1. Hf₂CSi (P6₃/mmc, hexagonal), substitutional Ge impurity at the Si site (Ge_Si), 1/8 substitution: BEEF-vdW N(E) within ~0.4 eV of EF 0.356 states/eV per atom
2. Au₉CuIn₂ (P4/mmm, tetragonal): LDA N(E) within ~0.4 eV of EF 0.320 states/eV per atom
3. ZnInGa (P-1): r2SCAN N(E) within ~0.4 eV of EF 0.318 states/eV per atom
4. Rh₃IrGe₄ (Pm, monoclinic), neutral Ir self-interstitial (Irᵢ), supercell of 32 atoms: SG4 N(E) within ~0.4 eV of EF 0.404 states/eV per atom